Computed values

crystal, symmetry, method, mean Bader atomic volume of nickel [Å3], mean Bader atomic volume of ruthenium [Å3], mean Bader atomic volume of silicon [Å3]
Ni3RuSi4, "Pm, #6", r²SCAN, 12.0, 16.4, 11.5